First-principles data

Calculations on the (100) surface of HfZr2N (Cmc21) (4.8 Å film) with r2SCAN+SOC yield a density of states N(E) averaged over approximately E$_{F}$ ± 0.2 eV of 0.912 states/eV per atom.
With rev-vdW-DF2, we obtain for the (100) surface of Rh2In2Sn (P4/mbm) (10.6 Å film) a density of states N(E) averaged over approximately E$_{F}$ ± 0.2 eV of 0.614 states/eV per atom.
With DFT-r2SCAN, we obtain for the (101) surface of TiCuSn4 (P4/mcc) (8.4 Å film) a density of states N(E) averaged over approximately E$_{F}$ ± 0.2 eV of 0.642 states/eV per atom.
With HSEsol, we obtain for the (100) facet of Mg$_{2}$Zn$_{2}$Al (P4/mbm, tetragonal) (slab thickness = 16.5 Å) a density of states N(E) averaged over approximately E$_{F}$ ± 0.2 eV of 0.364 states/eV per atom.
Calculations on the (110) facet of Ti$_{5}$Ni$_{3}$ (P4/mmm, tetragonal) (slab thickness = 10.5 Å) with DFT (LDA) yield a density of states N(E) averaged over approximately E$_{F}$ ± 0.2 eV of 1.287 states/eV per atom.
With DFT-r2SCAN, we obtain for the (010) facet of FeCo$_{3}$Ge (Cmcm, orthorhombic) (slab thickness = 14.1 Å) a density of states N(E) averaged over approximately E$_{F}$ ± 0.2 eV of 0.690 states/eV per atom, a spin polarisation of the electronic states near the Fermi level of -40.51 % and a largest single-site spin moment (m$_{max}$) of 3.014 μB.
Calculations on the (10$\bar{1}$0) facet of SrPd$_{2}$Ga (P6$_{3}$/mmc, hexagonal) (slab thickness = 3.8 Å) with r2SCAN+SOC yield a density of states N(E) averaged over approximately E$_{F}$ ± 0.2 eV of 0.571 states/eV per atom.
Calculations on the (10$\bar{1}$0) facet of InBiO$_{2}$ (P6$_{3}$/mmc, hexagonal) (slab thickness = 11.6 Å) with DFT-r2SCAN (remark: doubtful) yield a density of states N(E) averaged over approximately E$_{F}$ ± 0.2 eV of 0.108 states/eV per atom.
Calculations on a sheet of OsO$_{2}$Cl$_{2}$ (I4/mmm, tetragonal) (3-layer) with rMS-RPBEl (remark: doubtful) yield a density of states N(E) averaged over approximately E$_{F}$ ± 0.2 eV of 0.918 states/eV per atom and a largest single-site spin moment (m$_{max}$) of 0.000 μB.
With DFT-PBEsol, we obtain for the (10$\bar{1}$0) facet of Zr$_{6}$CuAs$_{2}$ (P$\bar{6}$2m, hexagonal) (slab thickness = 6.4 Å) a density of states N(E) averaged over approximately E$_{F}$ ± 0.2 eV of 1.506 states/eV per atom.
Calculations on the (100) facet of CaSc$_{2}$Pd$_{2}$ (P4/mbm, tetragonal) (slab thickness = 11.7 Å) with DFT-HSE06 (remark: doubtful) yield a density of states N(E) averaged over approximately E$_{F}$ ± 0.2 eV of 0.628 states/eV per atom.
Calculations on the (11$\bar{2}$0) facet of WTi$_{2}$VC$_{4}$ (R3m, rhombohedral) (slab thickness = 7.5 Å) with HSE12s yield a density of states N(E) averaged over approximately E$_{F}$ ± 0.2 eV of 0.256 states/eV per atom.
Calculations on the (10-10) surface of Y3RhGa3Si2 (P-62m) (5.9 Å film) with DFT-PBEsol yield a density of states N(E) averaged over approximately E$_{F}$ ± 0.2 eV of 0.531 states/eV per atom.
Calculations on the (100) facet of Ba$_{6}$CaMg (I4/mmm, tetragonal) (slab thickness = 12.7 Å) with DFT-PBEsol yield a density of states N(E) averaged over approximately E$_{F}$ ± 0.2 eV of 1.569 states/eV per atom.
Calculations on the (100) facet of Ti$_{2}$Ni$_{2}$Sn (P4$_{2}$/mnm, tetragonal) (slab thickness = 13.5 Å) with DFT-HSE06 yield a density of states N(E) averaged over approximately E$_{F}$ ± 0.2 eV of 0.416 states/eV per atom.
With r2SCAN+rVV10, we obtain for the (001) facet of Cr$_{2}$Al$_{3}$ (P4$_{1}$32, cubic) (slab thickness = 12.9 Å) (remark: doubtful) a density of states N(E) averaged over approximately E$_{F}$ ± 0.2 eV of 0.437 states/eV per atom, a spin polarisation of the electronic states near the Fermi level of 9.16 % and a largest single-site spin moment (m$_{max}$) of 3.975 μB.
With MS-PBEl, we obtain for the (11$\bar{2}$0) facet of SrPdP (P$\bar{6}$m2, hexagonal) (slab thickness = 10.2 Å) a density of states N(E) averaged over approximately E$_{F}$ ± 0.2 eV of 0.543 states/eV per atom.
Calculations on the (010) surface of HgSn3SbAs (P21/m) (8.2 Å film) with DFT-HSE06 yield a density of states N(E) averaged over approximately E$_{F}$ ± 0.2 eV of 0.261 states/eV per atom.
Calculations on Cr$_{3}$CN (Cmcm, orthorhombic) with DFT (LDA) yield a density of states N(E) averaged over approximately E$_{F}$ ± 0.2 eV of 0.917 states/eV per atom.
Calculations on a (100) film of Sc2Pt5Zn (about 8 Å thick (on the ordered crystal's own axes)) with DFT-HSE06 yield a density of states N(E) averaged over approximately E$_{F}$ ± 0.2 eV of 0.271 states/eV per atom.
Calculations on the (10$\bar{1}$0) facet of Ti$_{2}$Co$_{3}$Si (P6$_{3}$/mmc, hexagonal) (slab thickness = 12.4 Å) with DFT-r2SCAN yield a density of states N(E) averaged over approximately E$_{F}$ ± 0.2 eV of 0.960 states/eV per atom.
With DFT-PBEsol, we obtain for the (10$\bar{1}$1) facet of MgZr$_{2}$ (C2/m, monoclinic) (slab thickness = 8.2 Å) a density of states N(E) averaged over approximately E$_{F}$ ± 0.2 eV of 1.231 states/eV per atom.
Calculations on the (0001) facet of MnPt$_{2}$Sn$_{4}$ (R$\bar{3}$m, rhombohedral) (slab thickness = 9.1 Å) with DFT (LDA) yield a density of states N(E) averaged over approximately E$_{F}$ ± 0.2 eV of 0.414 states/eV per atom, a spin polarisation of the electronic states near the Fermi level of 30.06 % and a largest single-site spin moment (m$_{max}$) of 3.775 μB.
With DFT-HSE06, we obtain for the (11$\bar{2}$0) facet of LaIrAl$_{2}$ (R3m, rhombohedral) (slab thickness = 8.7 Å) a density of states N(E) averaged over approximately E$_{F}$ ± 0.2 eV of 0.422 states/eV per atom.
With DFT-HSE06, we obtain for the (100) facet of Y$_{4}$CS$_{3}$ (I4/mmm, tetragonal) (slab thickness = 5.4 Å) a density of states N(E) averaged over approximately E$_{F}$ ± 0.2 eV of 0.329 states/eV per atom.
Calculations on Hf$_{4}$MoPd (P4/mmm, tetragonal) with r2SCAN+D3(BJ) yield a density of states N(E) averaged over approximately E$_{F}$ ± 0.2 eV of 1.186 states/eV per atom.
Calculations on the (11-20) surface of LaAuSn (P63mc) (7.1 Å film) with DFT-r2SCAN yield a density of states N(E) averaged over approximately E$_{F}$ ± 0.2 eV of 0.694 states/eV per atom.
With SG4, we obtain for YHfCu$_{4}$ (P4/mmm, tetragonal) a density of states N(E) averaged over approximately E$_{F}$ ± 0.2 eV of 0.442 states/eV per atom.
Calculations on the (110) facet of Sr$_{2}$Ca (I4/mmm, tetragonal) (slab thickness = 11.6 Å) with DFT-PBEsol yield a density of states N(E) averaged over approximately E$_{F}$ ± 0.2 eV of 1.248 states/eV per atom.
Calculations on the (110) facet of Ta$_{4}$W$_{3}$Mo$_{4}$ (C2/m, monoclinic) (slab thickness = 13.3 Å) with r2SCAN+SOC yield a density of states N(E) averaged over approximately E$_{F}$ ± 0.2 eV of 0.652 states/eV per atom.
Calculations on the (110) facet of Nb$_{2}$VMo (Fm$\bar{3}$m, cubic) (slab thickness = 8.9 Å) with DFT-r2SCAN yield a density of states N(E) averaged over approximately E$_{F}$ ± 0.2 eV of 1.126 states/eV per atom.
Calculations on the (110) facet of VIrCuGa (F$\bar{4}$3m, cubic) (slab thickness = 18.9 Å) with DFT-PBEsol yield a density of states N(E) averaged over approximately E$_{F}$ ± 0.2 eV of 0.547 states/eV per atom.